(101)-oriented α-cristobalite SiO2 with a single-silanol surface concentration of 4.9 × 10¹⁴ cm⁻², C atom (in a molecule with no bond to the surface; bonded to 3 H and C; C-C 1.51 Å; one of 3 alike) of intact adsorbed Hf(NEtMe)4, surface concentration Γ = 0.61 nm⁻²; HSE06 ΔSCF on r²SCAN+rVV10 geometries (remark: its lab check passed, but had no case like this; at best metastable, as a reacted form is lower); C 1s binding energy (referenced to the vacuum level of the adsorbate-free surface, calibrated to one measured line): 289.89 eV
(-111)-oriented monoclinic HfO2 after surface hydroxylation (2.3 × 10¹⁴ terminal and 2.3 × 10¹⁴ bridging OH groups/cm²), C atom (in C7H12HfNO; bonded to H, 2 C and Hf; one of 5 alike) of the adsorbed product of the step O-Hf(C5H5)(NMe2)2* + H2O → O-Hf(C5H5)(NMe2)(OH)* + HNMe2 (earlier: HfCp(NMe2)3 binds at O-H and loses NMe2 as HNMe2), surface concentration Γ = 0.76 nm⁻²; PBEsol ΔSCF on r²SCAN+rVV10 geometries (remark: its lab check passed, but had no case like this; the product may have lower forms); C 1s binding energy (referenced to the vacuum level of the adsorbate-free surface, calibrated to one measured line): 289.93 eV
clean (0001) surface of ruthenium, C atom (in C4CrO4; bonded to O and Cr, and to 2 Ru of the surface) of reacted Cr(CO)6 (split into C4CrO4 (on Ru) and 2 × CO (on Ru)), surface concentration Γ = 0.99 nm⁻²; r²SCAN ΔSCF on r²SCAN+rVV10 geometries (remark: its lab check passed, but had no case like this; other products may be lower); C 1s core-electron binding energy (CEBE) from E_F on a scale anchored to one measured line: 284.83 eV
amorphous Al2O3 with 7.2 OH per nm², C atom (bonded to 3 H and C; one of 2 alike) of intact adsorbed AlMe2(OiPr), coverage 0.90 per nm²; PBEsol ΔSCF on r²SCAN+rVV10 geometries (remark: its lab check passed, but had no case like this; one small patch, and a learned potential made the glass; the surface is metastable, as it has a lower form; a bond of the surface opens); C 1s binding energy (referenced to the vacuum level of the adsorbate-free surface, calibrated to one measured line): 289.81 eV